HSE gives Ge2Si5 in Cm (pressurized to 1 GPa) a calculated VBM–CBM gap of 1.1 eV.